First-principles data

- AlNiGe in F-43m: DFT-r2SCAN work of adhesion to Zn(0001) by r2SCAN 1.53 J/m², wetting ratio with Zn(0001) by r2SCAN 1.96
- cobalt digermanide in Cmce: DFT-r2SCAN work of adhesion to Zn(0001) by r2SCAN 1.05 J/m², wetting ratio with Zn(0001) by r2SCAN 1.347